Simulation summary

Formula & Space group & Case & Functional & Result \\
\hline
Rb2KNb3O9 & P3m1 & at 6 GPa & r2SCAN meta-GGA & median optical transition energy 6.219 eV \\
Be1 Hg3 S3 Te1 & Amm2 & - & r2SCAN meta-GGA & median optical transition energy 3.939 eV \\
AGS & R3m & keeping the AgAlS2 lattice & HSE06+BSE & median optical transition energy 5.181 eV \\
Ge1 Sn3 Te4 & P2/c & - & mBJ & median optical transition energy 1.653 eV \\
S1 Te5 Zn6 & P3m1 & - & r2SCAN meta-GGA & median optical transition energy 4.975 eV \\
O8 Se3 Te1 & Pm & +1% uniaxial deformation along [010] & r2SCAN+D3(BJ) & median optical transition energy 7.056 eV; E_strain 0.463 meV/atom; longitudinal stress in uniaxial tension (+) or compression (−) 1.312 GPa \\
Ba1 Bi1 F1 Se2 & P4/nmm & - & SCAN+rVV10 & median optical transition energy 1.741 eV \\
KTlBa2Br6 (potassium thallium barium bromide) & R3 & - & r2SCAN meta-GGA & median optical transition energy 8.226 eV \\
AuRhO2 (gold rhodium oxide) & R-3m & - & SCAN0 & median optical transition energy 6.056 eV \\
InGeP & P3m1 & - & OFR2 & median optical transition energy 3.162 eV \\
BeK2F4 (beryllium potassium fluoride) & I-42m & - & DFT (PBEsol) & median optical transition energy 17.38 eV \\
Cd5 S4 Se1 & I4/m & [001] axis strained by +2%, remaining dimensions unchanged & TM & median optical transition energy 4.453 eV; E_strain 2.878 meV/atom; longitudinal stress in uniaxial tension (+) or compression (−) 2.552 GPa \\
SrBiO3 & P21/c & -1.5% biaxial strain in the (010) plane & mBJ & median optical transition energy 4.621 eV \\
delafossite silver aluminum oxide & R-3m & - & r2SCAN meta-GGA & median optical transition energy 5.380 eV \\
O6 Sr1 Te1 Zr1 & P312 & under 3 GPa pressure & HLE17 & median optical transition energy 9.701 eV \\
Cd1 S1 Se1 Zn1 & P6_3mc & - & r2SCAN meta-GGA & median optical transition energy 6.009 eV \\
In4 S2 Se3 Te1 & Pm & under 4.5 GPa pressure & HLE17 & median optical transition energy 4.116 eV \\
β-gallium(II) selenide & - & +1% uniaxial deformation along [0001] & HSE06+BSE & median optical transition energy 4.827 eV \\
Na2ZnSnS4 (sodium zinc tin sulfide) & I-42m & - & AK13 & median optical transition energy 7.533 eV \\
F6 Na2 Te1 & P-31c & - & HSE06 hybrid DFT & median optical transition energy 9.527 eV \\
cubic lanthanum indium oxide & - & - & DFT (PBEsol) & median optical transition energy 6.316 eV \\
orthorhombic mercury oxide & - & [010] axis strained by -2.4%, remaining dimensions unchanged & rev-vdW-DF2 & median optical transition energy 4.859 eV; longitudinal stress in uniaxial tension (+) or compression (−) -1.440 GPa \\
B2 Ge1 Mg1 O6 & R-3 & under 8 GPa pressure & DFT (PBEsol) & median optical transition energy 11.83 eV \\
Al3 B1 N1 P3 & Cm & (010)-plane biaxial strain: -2% & mBEEF & median optical transition energy 5.607 eV \\